Formula & Space group & Case & Theory & Remark & Result & experiment \\
\hline
BaHfP2 & C2/m & - & HISS & - & density of states within about 0.4 eV of the Fermi energy 0.069 states/eV per atom & - \\
Fe3CrSb4(10-10) surface & P-3m1, No. 164 & 6.8 Å film & TM & - & work function Φ 4.56 eV & - \\
Te & P212121, No. 19 & Sb_Te defect (site 2 of 4), 1 in 32 & HSE06 & - & computed largest spacing between adjacent energy levels near the Fermi level 0.928 eV; computed E_LUMO − E_HOMO 0.000 eV & undoped Te (P3121): band gap = 0.34 eV (crystalline Te) \\
PtSnS3Se & Cm, No. 8 & - & SevenNet-0+D3(BJ) (machine-learned potential) & without LO-TO splitting & top zone-centre optical mode 306 1/cm & - \\
Fe2ScCP & Cmcm, No. 63 & - & PBEsol+DMFT & - & highest long-lived on-site d-electron moment in the paramagnetic (PM) phase 0.172 μ_B; largest instantaneous d-electron local moment 1.687 μ_B & - \\
Fe2Pt5Pd5 & C2/m & - & TM & - & density of states within about 0.4 eV of the Fermi energy 0.942 states/eV per atom; spin polarisation of the electronic states near the Fermi level -14.14 %; largest atomic spin magnetic moment 3.290 μ_B & - \\
Zn3Cd4Te7 & Imm2, No. 44 & neutral v_Cd defect (site 3 of 4), 28-atom cell, from the pure elements & HSE06 & doubtful: it includes the strain energy of another functional's geometry & defect formation enthalpy ΔHf 3.35 eV & - \\
BaAu2BiSb & P4/nmm & (100) surface, 4.9 Å film & r2SCAN & - & nearest-neighbor distance averaged over all atoms 2.834 Å; vertical distance between the film's topmost and bottommost nuclei 3.029 Å; closest atom–atom distance 2.646 Å & - \\
GaPtCa(11-20) surface & P-6m2, No. 187 & 4.3 Å film & MS-PBEl & doubtful: it includes the strain energy of another functional's geometry & surface energy per unit area 0.93 J/m2 & - \\
Rb4CsBr5(110) surface & I4/mmm, No. 139 & 13.9 Å film & HISS+SOC & - & computed minimum direct band gap 5.606 eV & - \\
TiZr3Ge2 & Fmm2, No. 42 & - & rMS-RPBEl & - & computed energy gap 0.00 eV & - \\
Ni3Ti3GeSi2(10-10) surface & P-62m, No. 189 & 5.3 Å film & MACE-MPA-0 (machine-learned potential) & - & surface energy per unit area 2.52 J/m2 & - \\
Pt2Sn3S8Se2 & P3m1, No. 156 & Sb_S defect (site 5 of 8), 1 in 24 & rVV10 & - & ΔE_sub 0.63 eV & - \\
In3Ho & Pm-3m, No. 221 & Ca_Ho defect, 1 in 8 & PBEsol & - & ΔE_sub 0.43 eV & - \\
Ti2HfCr3N6 & P3m1, No. 156 & Mn_Cr defect (site 1 of 3), 1 in 12 & r2SCAN & - & ΔE_sub 0.54 eV & - \\
CuPd7As2(100) surface & I4/mmm, No. 139 & 4.0 Å film & optB88-vdW & - & work function Φ 4.71 eV & - \\
In2Ag4Au3(100) surface & C2/m, No. 12 & 8.8 Å film & r²SCAN+SOC & doubtful: it includes the strain energy of another functional's geometry & surface energy per unit area 0.93 J/m2 & - \\
Ba4Sn3Ge9 & Cm & - & r2SCAN & - & density ρ 6.071 g/cc; nearest-neighbor distance averaged over all atoms 2.825 Å; length of lattice vector a 11.54 Å; b lattice parameter 11.36 Å; c 8.603 Å; angle between the a and c axes of the conventional cell 130.8 deg & - \\
CoTiGe2(100) surface & P4/nmm, No. 129 & 9.2 Å film & r2SCAN & - & work function Φ 4.53 eV & - \\
Sc2Zr2BiAs & I4mm & Pb substituting for Bi, 1 in 5 & PBEsol & - & density of states within about 0.4 eV of the Fermi energy 0.843 states/eV per atom & - \\
CuAgScY(110) surface & F-43m, No. 216 & 7.2 Å film & PBEsol & - & work function Φ 3.39 eV & - \\
TiNi2Cu & Pmmn & - & PBEsol & - & enthalpy of formation -0.36 eV per atom & - \\
CsClF2 & C2/m, No. 12 & neutral Cl_i defect, 32-atom cell & PBEsol & - & computed largest spacing between adjacent energy levels near the Fermi level 2.526 eV; computed E_LUMO − E_HOMO 0.741 eV & - \\
Cd6Sn2TeSSe6 & Amm2, No. 38 & - & HSE06 & doubtful: it includes the strain energy of another functional's geometry & enthalpy of formation -0.51 eV per atom & - \\
Ag2CaS2 & P-3m1, No. 164 & - & LDA & - & Debye temperature from elastic constants 300.1 K & - \\
Ag5F6 & C2/m & (010) surface, 14.6 Å film & r2SCAN & doubtful: it includes the strain energy of another functional's geometry & surface energy per unit area 0.76 J/m2 & - \\
MgB4 & Pnma, No. 62 & Se_Mg defect, 1 in 8 & r2SCAN & - & computed E_LUMO − E_HOMO 0.000 eV & - \\
CuNi2Ru & R3m, No. 160 & - & r2SCAN & doubtful & magnetic moment 0.37 μB/atom & - \\
FeMnB2 & I41md, No. 109 & - & PBEsol & - & cell volume per atom 8.0 A^3/atom & - \\
Co2Rh3Ru(11-20) surface & P3m1, No. 156 & 6.6 Å film & HISS & doubtful: it includes the strain energy of another functional's geometry & surface energy per unit area 1.99 J/m2 & - \\
MnRh2In & P4/mmm & Sn substituting for In, under -1% of biaxial strain in the (001) plane, 1 in 8 & r2SCAN & - & density of states within about 0.4 eV of the Fermi energy 0.412 states/eV per atom; spin polarisation of the electronic states near the Fermi level 50.56 %; total spin moment ms of the cell 37.33 μ_B; largest atomic spin magnetic moment 4.019 μ_B & - \\
PdTeI2 & - & S_I defect (2-fold site) in a sheet, 25% S & r2SCAN & doubtful & work function Φ 6.20 eV & - \\